Calculated properties

C12H9Br2NO2S in P-1
functional: r2SCAN+rVV10
elastic constant (C45): 0.0 GPa
elastic constant (C46): -1.1 GPa
elastic constant (C56): 0.1 GPa

CsRbAuI in R3m
functional: r2SCAN+rVV10
nearest neighbours (Rb–Au): 3.50 Å
nearest neighbours (Cs–Au): 3.61 Å
nearest neighbours (Rb–I): 3.61 Å